Calculated properties

1. amorphous hydrogenated silicon carbide (a-SiC:H) containing 42 at.% hydrogen (Si40C44H60 model), reaction Si-Si + HCl → Si-Cl + H-Si of one molecule with one Si-Si bond, at one 2.49 Å bond picked for a low product, with the attacked Si bonded to 1 H, 2 C and 1 Si, and the leaving Si to 3 C and 1 Si at angles of 98°, 107° and 135° to the bond: rev-vdW-DF2 on r2SCAN+rVV10 geometries (remark: barely checked against measurements; the glass is a bond-switching model; probably about 0.2 eV too low, to judge by coupled cluster on molecules; the highest of 3 saddles) transition-state energy (relative to the free gas and the empty glass) 2.11 eV, activation barrier (from the molecule's lowest state beside the bond) 1.74 eV
2. AlHBr2* → AlBr2* + H* on Mo(110): rev-vdW-DF2 (remark: this method missed its lab check) activation barrier from the adsorbed reactant 0.10 eV, energy of the transition state relative to the gas-phase reactant -2.82 eV